Computed values

Ca2PF (space group Pmmn) by r2SCAN meta-GGA → crystal density 2.55 g cm⁻³, energy relative to the most stable decomposition products 23 meV/atom, cohesive energy 4.52 eV per atom
Ag2Cd (space group C2/c) by r2SCAN meta-GGA → crystal density 9.99 g cm⁻³, energy relative to the most stable decomposition products 1 meV/atom, cohesive energy 2.32 eV per atom, density of states at the Fermi energy 0.27 per eV per atom
Sn3Se4 (space group Pbam) by r2SCAN meta-GGA → crystal density 5.30 g cm⁻³, energy relative to the most stable decomposition products 24 meV/atom, cohesive energy 3.26 eV per atom
NdCdAsO (space group P4/nmm) by r2SCAN+rVV10 → crystal density 7.28 g cm⁻³, energy relative to the most stable decomposition products -54 meV/atom
K4BeP2 (space group R-3m) by r2SCAN+rVV10 → crystal density 1.71 g cm⁻³, energy relative to the most stable decomposition products -55 meV/atom, cohesive energy 2.61 eV per atom
TlSrCl3 (space group Cmcm) by rev-vdW-DF2 → crystal density 4.30 g cm⁻³, energy relative to the most stable decomposition products 32 meV/atom
MnTi2F9 (space group Cc) by r2SCAN+U → crystal density 3.18 g cm⁻³, energy relative to the most stable decomposition products 22 meV/atom
YbS2 (space group Fddd) by r2SCAN+D4 → crystal density 6.31 g cm⁻³, energy relative to the most stable decomposition products 87 meV/atom, density of states at the Fermi energy 1.27 per eV per atom